DFT results

compound, case, theory, remark, activation energy for molecular desorption from the Arrhenius equation at 250 °C [eV], log10 of the pre-exponential factor for molecular desorption in s⁻¹ at 250 °C, log10 of the molecular desorption rate constant in s⁻¹ at 150 °C, log10 of the molecular desorption rate constant in s⁻¹ at 250 °C, log10 of the molecular desorption rate constant in s⁻¹ at 350 °C
amorphous SiO2 with 4.1 OH per nm², "TiCl4 adsorbed on a full inhibitor layer of acetic acid (bound by AcOH + OH* → C2H3O2* + H2O; 3.4 per nm²), less one molecule per cell,, 1.45 nm² cell", transition-state theory on r²SCAN+rVV10, not checked against measurements; one patch of a glass that a learned potential made; the slab has a lower form; with estimated vibrations, 0.88, 16.9, 6.4, 8.5, 9.8